We ran r2SCAN ΔSCF on a Zn atom (with a share of the trapped electrons; neighbours O at 2.01, 2.01 and 2.26 Å; nearest metal Zn at 2.44 Å; 2.42 Å from the defect) at an O vacancy (charge 0; the missing O was bonded to 1 Ga and 2 Zn; nearest metals Zn at 1.8 Å, Zn at 2.4 Å, Ga at 3.5 Å, Zn at 3.6 Å and Zn at 3.6 Å) in InGaZnO₄ in the amorphous state (remark: not checked against measurements; a learned potential made the glass; it may ionize in a larger cell; includes a lasting rearrangement of the glass) and found that its zinc 2p core-level binding energy minus its mean value in the film without defects is -0.76 eV.